| Compound | Case | Theory | Remark | Activation energy of diffusion [eV] |
|---|---|---|---|---|
| excess argon atom in a-Ta36Si14N50 | in one cell, at the highest saddle of the easiest endless path, with nearby atoms N 2.45, N 2.46, Ta 2.52, N 2.54, N 2.56, Ta 2.58, Ta 2.64, Ta 3.09 Å away, without zero-point energy | PBEsol on rescaled r²SCAN geometries | not checked against measurements; the glass itself settled at a site, which makes this unsure; the chain of hops may not join up in DFT; for H in metallic glasses such barriers are mostly above the measured ones; a learned potential made the glass | 4.79 |